[rev-vdW-DF2//r2SCAN+rVV10] OH-terminated amorphous HfO2 (6.7 OH nm⁻²), reaction [C4H10O3P]H* + Hf(NEtMe)4 → [C4H10O3P]Hf(NEtMe)3* + HNEtMe (Hf(NEtMe)4 = tetrakis(ethylmethylamido)hafnium) at a full inhibitor layer of butylphosphonic acid (bound by BuPO3H2 + OH* → PC4H10O3* + H2O; 3.3 per nm²), 1.19 nm² cell (remark: not checked against measurements; one patch of a glass that a learned potential made): E(adsorbed products) − E(separated reactants) = -0.97 eV, ΔE, separated reactants → separated products = -0.43 eV
[optB88-vdW//rev-vdW-DF2] the reaction RuF4* → RuF3* + F* on Ru/Si-terminated CsCl-type RuSi(110) (remark: this method puts whole depositions too far uphill): ΔrE for separately adsorbed species = -0.42 eV
[optB88-vdW//rev-vdW-DF2] Si2H6* → SiH3SiH2* + H* on Rh(111) precovered with 9.9 Si/nm², 1.01 nm² cell (remark: not checked against measurements): ΔrE for separately adsorbed species = -1.02 eV
[r2SCAN+rVV10//rev-vdW-DF2] the reaction Ru(acac)2(CO)2* + O* → Ru(acac)(CO)2* + CH3C(O)2CHC(CH3)O* on Ru(0001), acac: acetylacetonate (remark: this method puts whole depositions too far uphill): ΔrE for separately adsorbed species = -0.44 eV
[rev-vdW-DF2] H-elimination step SiH2OCH(CH2N(CH3)2)(CH3)(ad) → SiHOCH(CH2N(CH3)2)(CH3)(ad) + H(ad) on Cu(111) (remark: not checked against measurements): ΔrE for separately adsorbed species = -0.06 eV
[HSE06-D3(BJ)//r2SCAN+rVV10 with a CCSD(T) cluster correction] Si(111), with one F on each top Si atom, etch step (*Si)2SiF2 + H(g) → (*Si)SiHF2 + *Si• (H• breaking the Si-Si back bond; once the site has reacted with 1 F2), 1.15 nm² cell (remark: not checked against measurements; an adsorbed atom starts beneath the surface): reaction energy with the separated reactants as the zero of energy = -1.51 eV
[rev-vdW-DF2] decomposition of SiH3SiH2* to SiH3* + SiH2* on the Si-terminated (10-11) facet of hexagonal-phase MoSi2 (remark: not checked against measurements; a bond is so stretched that an adsorbate may be little more than its pieces): ΔrE for separately adsorbed species = -0.61 eV
[r2SCAN+rVV10] amorphous Ta2O5 with 4.7 OH per nm², reaction MoCl5 → MoCl4* + Cl* at a full inhibitor layer of acetylacetone (enol) (bound by Hacac + OH* → C5H7O2* + H2O; 3.1 per nm²), less one molecule per cell,, 1.27 nm² cell (remark: not checked against measurements; a product has no bond to the surface, and might desorb; one patch of a glass that a learned potential made; other bonds change too; the reference layer relaxed to a lower form; the slab has a lower form): E(adsorbed products) − E(separated reactants) = -2.06 eV
[rev-vdW-DF2//r2SCAN+rVV10] non-crystalline Si3N4 with surface concentrations [NH2] = 4.3 nm⁻² and [NH] = 4.3 nm⁻², etch step (*N)3SiF + HF(g) + H2O(g) → (*N)2SiF2 + *NH + H2O(g) (HF breaking the Si-N back bond, with H2O as the proton's relay), at the Si that starts bonded to F at 1.61, N at 1.74, N at 1.74 and N at 1.75 Å, whose 1.74 Å bond breaks, 1.16 nm² cell (remark: not checked against measurements; its edge-sharing tetrahedra may be unusually reactive; one patch of a glass that a learned potential made; one site of one small amorphous model; the surface is metastable, as it has a lower form): E(separated products) − E(separated reactants) = -1.03 eV, energy of the adsorbed products relative to the separated reactants = -1.67 eV, desorption energy E_des of the volatile product = 0.63 eV
[r2SCAN+rVV10//rev-vdW-DF2] conversion of the ring species cyclo[CH2CH2CH2CH2CH2CH2]* to cyclo[CH2CH2CH2CH2CH2CH]* with release of H* onto W(110) (remark: not checked against measurements): ΔrE for separately adsorbed species = -0.58 eV
[optB88-vdW//rev-vdW-DF2] CH2OH* dissociation to CHOH* + H* on the RhAl(110) surface exposing both Al and Rh (remark: not checked against measurements): ΔrE for separately adsorbed species = 0.24 eV
[rev-vdW-DF2//r2SCAN+rVV10] methylated amorphous SiO2 (a model of SiOCH), with 2.8 Si-CH3 and 1.4 OH per nm², carrying the product of C-H* + RuO4 → C-(RuO4·H)*, reaction RuO2(OH)(μ-O)* + H2 → RuHO2(μ-O)* + H2O, 1.45 nm² cell (remark: not checked against measurements; one patch of a glass that a learned potential made; the gaseous product is hardly bound there; the slab may have a lower form): E(adsorbed products) − E(separated reactants) = 0.30 eV
[rev-vdW-DF2//r2SCAN+rVV10] otherwise H-terminated Ge(110), reaction SiH2Cl* → SiH* + HCl(g) (elimination from an adsorbed fragment; the group's Cl leaves with one of its own H atoms) at two bonded surface atoms (Ge-SiH2Cl and Ge-H), 1.36 nm² cell (remark: not checked against measurements): E_rxn to fully separated products = 2.43 eV, ΔEr to the adsorbed product state, prior to desorption = 2.15 eV, energy of desorption of the gaseous product = 0.28 eV
[r2SCAN on r2SCAN+rVV10 geometries] borophosphosilicate glass with three B and two P to 14 Si (modelled as Si28B6P4O75), reaction B-O + NH3 → B-NH2 + H-O of one molecule with one B-O bond, at one 1.35 Å bond picked as typical, with the attacked B bonded to 3 O, and the leaving O to 1 B and 1 Si at an angle of 149° to the bond (remark: the same calculation in r2SCAN+rVV10 missed its lab check on reaction energies; the glass is a bond-switching model): reaction energy relative to the gas-phase molecule and the pristine glass (negative = exothermic) = 0.39 eV
[r2SCAN+rVV10//rev-vdW-DF2] Langmuir–Hinshelwood step cyclo[CCHCHCHCHCH](a) + O(a) → cyclo[CCCHCHCHCH](a) + OH(a) over Mo(110) (remark: not checked against measurements): ΔrE for separately adsorbed species = 0.79 eV
[rev-vdW-DF2//r2SCAN+rVV10] Si0.5Ge0.5(100) (2×1) reconstruction with one F on each atom of the dimers, etch step (*Si)SiF3 + F(g) → *Si• + SiF4(g) (F• breaking the last Si-Si back bond; once the site has reacted with 2 F2), at a site where one Si atom starts bonded to F at 1.56, F at 1.59, F at 1.60, Si at 2.34 Å, 1.22 nm² cell (remark: not checked against measurements; one random arrangement of the alloy): E_rxn, isolated reactants to isolated products = -4.39 eV
[optB88-vdW//rev-vdW-DF2] Mo(NH)F3* rearrangement to Mo(HF)NF2* over Mo/N-terminated β-Mo2N(001) (remark: this method puts whole depositions too far uphill): ΔrE for separately adsorbed species = 1.86 eV
[rev-vdW-DF2//r2SCAN+rVV10] OH-terminated wz-CoO(0001), 5.7 bridge-bonded OH per nm², a model for cobalt's native oxide, reaction HfCl4 → HfCl3* + Cl* at a full inhibitor layer of acetylacetone (enol) (bound by Hacac + OH* → C5H7O2* + H2O; 2.8 per nm²), 1.40 nm² cell (remark: not checked against measurements; other bonds change too; this method nearly closes the oxide's gap): E(adsorbed products) − E(separated reactants) = -2.23 eV
[rev-vdW-DF2//r2SCAN+rVV10] Ta (110), bare, reaction MoOCl4 → MoCl4* + O*, 1.23 nm² cell (remark: not checked against measurements): E(adsorbed products) − E(separated reactants) = -8.07 eV
[optB88-vdW//rev-vdW-DF2] the reaction Ni(EtCp)* → Ni(cyclo[C(CHCH3)CHCHCHCH])* + H* on Al/Ni-terminated NiAl(110) (remark: this method puts whole depositions too far uphill): ΔrE for separately adsorbed species = 0.64 eV
[r2SCAN+rVV10//rev-vdW-DF2] the reaction Ta(CH3)3Cl* → Ta(CH3)2Cl* + CH3* on Al-terminated Al3Ta(110) (remark: this method puts whole depositions too far uphill): ΔrE for separately adsorbed species = 0.29 eV
[rev-vdW-DF2] the reaction RhCl(CO)* → Rh(CO)* + Cl* on Si-terminated MnP-type RhSi(011) (axes b < a < c) (remark: this method puts whole depositions too far uphill): ΔrE for separately adsorbed species = -0.19 eV
[rev-vdW-DF2] SiHN(CH3)2* -> SiN(CH3)2* + H* on δ-Ni2Si(100) with Ni termination, in the b < a < c setting (remark: not checked against measurements): ΔrE for separately adsorbed species = 0.23 eV
[RPBE//rev-vdW-DF2] Cl atom transfer from adsorbed Nb(CH3)3Cl2 to the Si-terminated NbSi2(10-12) surface, leaving Nb(CH3)3Cl* (remark: this method puts whole depositions too far uphill): ΔrE for separately adsorbed species = -0.93 eV
[rev-vdW-DF2] reaction AlH(Cp)* → AlH* + (Cp)* on Al/Co-terminated CoAl(110) (remark: this method puts whole depositions too far uphill): ΔrE for separately adsorbed species = 0.23 eV
[RPBE//rev-vdW-DF2] conversion of the ring species cyclo[C(CH2CH3)CH2CH2CH2CH2]* to cyclo[C(CH2CH3)CH2CH2CH2CH]* with release of H* onto Ir(211) (remark: not checked against measurements): ΔrE for separately adsorbed species = -0.97 eV
[HSE06-D3(BJ)//r2SCAN+rVV10] H-covered Si(001)-2×1, with one As atom in the nearest like top site that isn't bonded to the site, reaction H* + H* → H2(g) (recombinative desorption) at neighbouring atoms of two dimers in one row (Si-H and Si-H), no H on As, 2.36 nm² cell (remark: not checked against measurements): E_rxn to fully separated products = 2.33 eV, ΔEr to the adsorbed product state, prior to desorption = 2.25 eV, energy of desorption of the gaseous product = 0.08 eV
[optB88-vdW//rev-vdW-DF2] CH3NCH* dissociation to CH3NC* + H* on the IrAl(110) surface exposing both Al and Ir (remark: not checked against measurements): ΔrE for separately adsorbed species = -0.21 eV
[r2SCAN on r2SCAN+rVV10 geometries] Si22C22O33H66 model of organosilicate glass (SiCOH) with a methyl-to-silicon ratio of 1, reaction Si-CH3 + H2O → Si-OH + CH4 of one molecule with one Si-CH3 bond, at one 1.83 Å bond picked for a low product, with the attacked Si bonded to 3 O and 1 C, and the leaving C to 3 H and 1 Si at angles of 108°, 111° and 113° to the bond (remark: the same calculation in r2SCAN+rVV10 missed its lab check on reaction energies; the glass is a bond-switching model): reaction energy (relative to the gas-phase molecule and pristine glass, by-product in the gas phase, negative if exothermic) = -1.49 eV
[rev-vdW-DF2 on r2SCAN+rVV10 geometries] hydrogenated amorphous silicon carbonitride (a-SiCN:H, 39 at.% H, Si36N22C28H54 cell), reaction Si-N + H2S → Si-SH + H-N of one molecule with one Si-N bond, at one 1.75 Å bond picked as typical, with the attacked Si bonded to 1 N and 3 C, and the leaving N to 3 Si at angles of 119° and 143° to the bond (remark: the same calculation in r2SCAN+rVV10 missed its lab check on reaction energies; the glass is a bond-switching model): reaction energy relative to the gas-phase molecule and the pristine glass (negative = exothermic) = 0.33 eV
[rev-vdW-DF2//r2SCAN+rVV10] hydroxylated monoclinic ZrO2 (-111) surface with a bridging OH density of 4.5 nm⁻², reaction [C4H8O]H* + HfCl4 → [C4H8O]HfCl3* + HCl at a full inhibitor layer of butanal (bound by butanal + H* → C4H9O*; 3.0 per nm²), less one molecule per cell,, 1.33 nm² cell (remark: not checked against measurements): ΔE, separated reactants → separated products = -0.38 eV
[optB88-vdW//rev-vdW-DF2] *CH3CCHCCH3 → *CH3CCHCCH2 + *H on theta-CuAl2(001) (Al-terminated) (remark: not checked against measurements): ΔrE for separately adsorbed species = 0.07 eV